DFT results

Task: estimate the r2SCAN+rVV10 result for Sr2ZnSbP (P21/m) (at 600 K).
Answer: a-axis phonon thermal conductivity κph 0.74 W/(m·K), b-axis lattice thermal conductivity 1.8 W/(m·K) and c-axis phonon thermal conductivity kph 0.71 W/(m·K)

Task: estimate the r2SCAN+U result for CoSb2O4 (P4_2/m, No. 84) (at 300 kelvin).
Answer: a-axis phonon thermal conductivity κph 2.4 W/(m·K), b-axis lattice thermal conductivity 2.4 W/(m·K) and c-axis phonon thermal conductivity kph 3.2 W/(m·K)

Task: estimate the DFT (r2SCAN) result for BaZn(SeO4)2 (R-3, No. 148) (at 600 kelvin).
Answer: a-axis phonon thermal conductivity κph 1.3 W/(m·K), b-axis lattice thermal conductivity 1.3 W/(m·K) and c-axis phonon thermal conductivity kph 0.95 W/(m·K)

Q: What does r2SCAN+U+rVV10 give for MgNi3F8 (R-3m, No. 166) (at 300 kelvin)?
A: The a-axis phonon thermal conductivity κph is 18 W/(m·K), the b-axis lattice thermal conductivity is 18 W/(m·K) and the c-axis phonon thermal conductivity kph is 3.7 W/(m·K).

Task: estimate the r2SCAN+U result for BaMn3(P2O7)2 (P21/c) (at 300 K).
Answer: a-axis phonon thermal conductivity κph 2.4 W/(m·K), b-axis lattice thermal conductivity 1.9 W/(m·K) and c-axis phonon thermal conductivity kph 2.3 W/(m·K)

Task: estimate the r2SCAN+rVV10 result for MnSn4Te5 (I4, No. 79) (at 300 kelvin).
Answer: a-axis phonon thermal conductivity κph 1.1 W/(m·K), b-axis lattice thermal conductivity 1.1 W/(m·K) and c-axis phonon thermal conductivity kph 1.3 W/(m·K)

Task: estimate the r2SCAN+rVV10 result for MnSbSe4 (P2/m, No. 10) (at 600 kelvin) (remark: metallic, and in good metals electrons carry most of the heat; the lattice part leaves out scattering by electrons, so may be too high).
Answer: a-axis phonon thermal conductivity κph 0.58 W/(m·K), b-axis lattice thermal conductivity 4.6 W/(m·K) and c-axis phonon thermal conductivity kph 4.0 W/(m·K)

Task: estimate the DFT (r2SCAN) result for HP2-SiS2 (P21/c) (at 600 K).
Answer: a-axis phonon thermal conductivity κph 1.7 W/(m·K), b-axis lattice thermal conductivity 2.0 W/(m·K) and c-axis phonon thermal conductivity kph 1.5 W/(m·K)

Task: estimate the r2SCAN+rVV10 result for SrCaMgSbAs (Cmc21) (at 300 K).
Answer: a-axis phonon thermal conductivity κph 2.8 W/(m·K), b-axis lattice thermal conductivity 1.9 W/(m·K) and c-axis phonon thermal conductivity kph 2.3 W/(m·K)

Task: estimate the r2SCAN+U result for Sr3CaMnO6 (R-3c, No. 167) (at 600 kelvin).
Answer: a-axis phonon thermal conductivity κph 2.9 W/(m·K), b-axis lattice thermal conductivity 2.9 W/(m·K) and c-axis phonon thermal conductivity kph 4.4 W/(m·K)

Task: estimate the r2SCAN+U result for SrMnSi2O6 (C2/c) (at 300 K).
Answer: κph 4.4 W/(m·K), phonon thermal conductivity of the isotopically pure crystal 4.4 W/(m·K), κL at 100 nm grain size 3.4 W/(m·K), phonon thermal diffusivity 1.8 mm²/s, CV per unit volume 2.37 MJ/(m³ K) and heat-capacity-weighted phonon–phonon linewidth in per cent of frequency 1.9

Task: estimate the r2SCAN+rVV10 result for Cu2CdSnTeSe3 (Cm) (at 300 K).
Answer: κph 4.1 W/(m·K), phonon thermal conductivity of the isotopically pure crystal 4.1 W/(m·K), κL at 100 nm grain size 2.0 W/(m·K), phonon thermal diffusivity 2.6 mm²/s, CV per unit volume 1.56 MJ/(m³ K) and heat-capacity-weighted phonon–phonon linewidth in per cent of frequency 3.7

Task: estimate the DFT (r2SCAN) result for GaAl3N4 (Pm, No. 6) (at 300 kelvin).
Answer: κph 140 W/(m·K), phonon thermal conductivity of the isotopically pure crystal 150 W/(m·K), κL at 100 nm grain size 42 W/(m·K), phonon thermal diffusivity 59 mm²/s, CV per unit volume 2.43 MJ/(m³ K) and heat-capacity-weighted phonon–phonon linewidth in per cent of frequency 0.25

Q: What does r2SCAN+rVV10 give for InSe3 (P1, No. 1) (at 600 kelvin)?
A: The κph is 0.57 W/(m·K), the phonon thermal conductivity of the isotopically pure crystal is 0.58 W/(m·K), the κL at 100 nm grain size is 0.52 W/(m·K), the phonon thermal diffusivity is 0.40 mm²/s, the CV per unit volume is 1.42 MJ/(m³ K) and the heat-capacity-weighted phonon–phonon linewidth in per cent of frequency is 5.5.

Task: estimate the r2SCAN+rVV10 result for SrCaY4S8 (R3m) (at 300 K).
Answer: κph 4.1 W/(m·K), phonon thermal conductivity of the isotopically pure crystal 4.1 W/(m·K), κL at 100 nm grain size 2.4 W/(m·K), phonon thermal diffusivity 2.9 mm²/s, CV per unit volume 1.40 MJ/(m³ K) and heat-capacity-weighted phonon–phonon linewidth in per cent of frequency 1.3

Q: What does r2SCAN+rVV10 give for CaY2Te2Se2 (P2/m, No. 10) (at 600 kelvin)?
A: The κph is 2.1 W/(m·K), the phonon thermal conductivity of the isotopically pure crystal is 2.1 W/(m·K), the κL at 100 nm grain size is 1.7 W/(m·K), the phonon thermal diffusivity is 1.6 mm²/s, the CV per unit volume is 1.31 MJ/(m³ K) and the heat-capacity-weighted phonon–phonon linewidth in per cent of frequency is 2.7.

Task: estimate the DFT (r2SCAN) result for ZnV2Te2O10 (P-1, No. 2) (at 600 kelvin).
Answer: a-axis phonon thermal conductivity κph 1.5 W/(m·K), b-axis lattice thermal conductivity 2.3 W/(m·K) and c-axis phonon thermal conductivity kph 1.7 W/(m·K)

Task: estimate the r2SCAN+rVV10 result for Ta3SBr7 (Cm, No. 8) (at 600 kelvin).
Answer: κph 2.1 W/(m·K), phonon thermal conductivity of the isotopically pure crystal 2.1 W/(m·K), κL at 100 nm grain size 1.5 W/(m·K), phonon thermal diffusivity 1.3 mm²/s, CV per unit volume 1.63 MJ/(m³ K) and heat-capacity-weighted phonon–phonon linewidth in per cent of frequency 1.9

Task: estimate the r2SCAN+rVV10 result for MgMnSe2 (P-4m2, No. 115) (at 300 kelvin).
Answer: κph 13 W/(m·K), phonon thermal conductivity of the isotopically pure crystal 14 W/(m·K), κL at 100 nm grain size 6.0 W/(m·K), phonon thermal diffusivity 8.8 mm²/s, CV per unit volume 1.52 MJ/(m³ K) and heat-capacity-weighted phonon–phonon linewidth in per cent of frequency 1.2

Q: What does r2SCAN+U give for FeTiSbO6 (P4_2nm, No. 102) (at 300 kelvin)?
A: The a-axis phonon thermal conductivity κph is 14 W/(m·K), the b-axis lattice thermal conductivity is 14 W/(m·K) and the c-axis phonon thermal conductivity kph is 15 W/(m·K).

Task: estimate the r2SCAN+U result for CdVO3 (Pnma, No. 62) (at 600 kelvin).
Answer: a-axis phonon thermal conductivity κph 1.5 W/(m·K), b-axis lattice thermal conductivity 2.9 W/(m·K) and c-axis phonon thermal conductivity kph 1.4 W/(m·K)

Task: estimate the DFT (r2SCAN) result for orthorhombic perovskite TbRhO3 (at 600 kelvin).
Answer: κph 2.7 W/(m·K), phonon thermal conductivity of the isotopically pure crystal 2.7 W/(m·K), κL at 100 nm grain size 2.3 W/(m·K), phonon thermal diffusivity 0.80 mm²/s, CV per unit volume 3.37 MJ/(m³ K) and heat-capacity-weighted phonon–phonon linewidth in per cent of frequency 4.8

Task: estimate the DFT (r2SCAN) result for La3MgAlS7 (P63) (at 600 K).
Answer: a-axis phonon thermal conductivity κph 0.99 W/(m·K), b-axis lattice thermal conductivity 0.99 W/(m·K) and c-axis phonon thermal conductivity kph 1.6 W/(m·K)

Q: What does r2SCAN+rVV10 give for RhSbS4 (C2/m, No. 12) (at 300 kelvin)?
A: The a-axis phonon thermal conductivity κph is 3.7 W/(m·K), the b-axis lattice thermal conductivity is 41 W/(m·K) and the c-axis phonon thermal conductivity kph is 36 W/(m·K).

Q: What does DFT (r2SCAN) give for Ba2Mg(BO3)2 (R-3m) (at 600 K)?
A: The κph is 1.7 W/(m·K), the phonon thermal conductivity of the isotopically pure crystal is 1.7 W/(m·K), the κL at 100 nm grain size is 1.6 W/(m·K), the phonon thermal diffusivity is 0.58 mm²/s, the CV per unit volume is 2.90 MJ/(m³ K) and the heat-capacity-weighted phonon–phonon linewidth in per cent of frequency is 6.1.

Task: estimate the r2SCAN+rVV10 result for niobium(IV) bromide (NbBr4) (C2/m, No. 12) (at 600 kelvin).
Answer: κph 0.89 W/(m·K), phonon thermal conductivity of the isotopically pure crystal 0.89 W/(m·K), κL at 100 nm grain size 0.80 W/(m·K), phonon thermal diffusivity 0.62 mm²/s, CV per unit volume 1.43 MJ/(m³ K) and heat-capacity-weighted phonon–phonon linewidth in per cent of frequency 5.2

Q: What does r2SCAN+U give for SrNi2F6 (P-31m, No. 162) (at 300 kelvin)?
A: The a-axis phonon thermal conductivity κph is 4.8 W/(m·K), the b-axis lattice thermal conductivity is 4.8 W/(m·K) and the c-axis phonon thermal conductivity kph is 3.6 W/(m·K).

Q: What does DFT (r2SCAN) give for CdSiP2 (I-42d) (at 600 K)?
A: The κph is 5.5 W/(m·K), the phonon thermal conductivity of the isotopically pure crystal is 5.6 W/(m·K), the κL at 100 nm grain size is 2.4 W/(m·K), the phonon thermal diffusivity is 2.9 mm²/s, the CV per unit volume is 1.87 MJ/(m³ K) and the heat-capacity-weighted phonon–phonon linewidth in per cent of frequency is 1.8.

Q: What does r2SCAN+U give for clinopyroxene CaMnGe2O6 (at 600 kelvin)?
A: The κph is 2.6 W/(m·K), the phonon thermal conductivity of the isotopically pure crystal is 2.6 W/(m·K), the κL at 100 nm grain size is 2.3 W/(m·K), the phonon thermal diffusivity is 0.84 mm²/s, the CV per unit volume is 3.06 MJ/(m³ K) and the heat-capacity-weighted phonon–phonon linewidth in per cent of frequency is 4.5.

Q: What does r2SCAN+rVV10 give for MgCdSn2As4 (I-4, No. 82) (at 300 kelvin)?
A: The a-axis phonon thermal conductivity κph is 7.6 W/(m·K), the b-axis lattice thermal conductivity is 7.6 W/(m·K) and the c-axis phonon thermal conductivity kph is 7.3 W/(m·K).

Q: What does DFT (r2SCAN) give for LaBiSnO6 (P-31c, No. 163) (at 300 kelvin)?
A: The κph is 6.2 W/(m·K), the phonon thermal conductivity of the isotopically pure crystal is 6.2 W/(m·K), the κL at 100 nm grain size is 4.2 W/(m·K), the phonon thermal diffusivity is 2.8 mm²/s, the CV per unit volume is 2.19 MJ/(m³ K) and the heat-capacity-weighted phonon–phonon linewidth in per cent of frequency is 1.3.

Task: estimate the r2SCAN+U result for CoMn4O8 (C2/m, No. 12) (at 300 kelvin).
Answer: a-axis phonon thermal conductivity κph 13 W/(m·K), b-axis lattice thermal conductivity 15 W/(m·K) and c-axis phonon thermal conductivity kph 6.0 W/(m·K)